DFT results

Q: What does vdW-DF3-opt2 give for a (110)-oriented surface of MgAg<sub>2</sub>Zn [No. 225] (film 9.0 angstroms in thickness)?
A: The density of states within about 0.2 eV of the Fermi level is 0.348 states/eV per atom.